Simulation summary

amorphous InGaZnO4 (a-InGaZnO4), In atom (bonded to 5 O at 2.09 to 2.22 Å), defect-free, melt-quenched sample 5 / r2SCAN (remark: such values missed their lab check, which had only other elements; a learned potential made the glass) / indium-115 quadrupolar coupling C_Q: 271 MHz / EFG asymmetry parameter η: 0.82